Simulation summary

In2SbP (I-42d) was studied in r2SCAN+rVV10, where its formation energy from the elements equals -0.26 eV/atom.

C15 W2Hf (Fd-3m) was studied in r²SCAN, where its formation energy from the elements equals -0.17 eV/atom.